Calculated properties

## In2ZnRh2La (Cccm, No. 66)
PET-OMat-S (machine-learned potential) results
remark: doubtful: the cell and its end members may not have kept one structure
mixing enthalpy with respect to P6/mmm LaRh2Zn3 and P6/mmm LaRh2In3: 12.37 meV per atom

## InZn5Rh4La2 (Cmmm, No. 65)
GGA-PBEsol results
remark: doubtful: the cell and its end members may not have kept one structure
mixing enthalpy with respect to P6/mmm LaRh2Zn3 and P6/mmm LaRh2In3: 5.147 meV per atom